Crystal & Symmetry & Functional & Result \\
\hline
SnCu$_{6}$Pd & #187 & r²SCAN & shear modulus G 38.9 GPa; modulus of elasticity 107 GPa; Poisson's ratio 0.38; density 9.59 g/cc; bulk modulus B 148 GPa; universal anisotropy 0.45 \\
Sc$_{5}$Si$_{2}$Sb$_{2}$ & #64 & r²SCAN & electronic density of states N(E$_{F}$) with SO coupling 0.72 per eV per atom \\
ZrFeCl$_{6}$ & #15 & r2SCAN+U+rVV10 & density 2.98 g/cc \\
Ba4SiAs4 & P42/nmc & r2SCAN+rVV10 & EFG tensor eigenvalue V$_{zz}$ for Ba 5.34 ×10²¹ V/m²; EFG asymmetry parameter η at the Ba site 0.97; size of the Ba NMR quadrupolar coupling C$_{Q}$ 30.5 MHz; highest ν$_{NQR}$(Ba) 17.4 MHz; EFG tensor eigenvalue V$_{zz}$ for Si 0.17 ×10²¹ V/m²; EFG asymmetry parameter η at the Si site 0.00 \\